First-principles data

the reaction Ru(MeCp)2(g) + 24 N2O(g) → Ru(s) + 12 CO2(g) + 7 H2(g) + 24 N2(g); CCSD(T) with measured sublimation enthalpies; enthalpy change of the reaction at 298 K: -71.68 eV
the reaction IrF6(g) + 3/2 N2H4(g) → Ir(s) + 3/2 N2(g) + 6 HF(g); ωB97M(2) with measured sublimation enthalpies (remark: the same calculation in ωB97M-V missed its lab check); enthalpy change of the reaction at 298 K: -8.46 eV